Computed values

MACE-MPA-0 (machine-learned potential) gives V$_4$Cr in R-3m a lowest optical phonon at the zone centre (negative if imaginary) of 213.3 cm⁻¹.